Compound & Symmetry & System & Theory & Remark & Binding energy to the dislocation (positive if they attract, charge 0) [eV] & Binding energy to the dislocation (positive if they attract, charge +1) [eV] & Binding energy to the dislocation (positive if they attract, charge -1) [eV] \\
\hline
Si & Fd-3m & N substituting for Si at the 90° Shockley partial, Burgers vector 1/6⟨112⟩, line along ⟨110⟩, glide plane (111), core structure: glide set, with the double-period reconstruction, one defect per 15.4 Å of line & r²SCAN & this method missed its lab check & 1.23 & 1.21 & 1.44 \\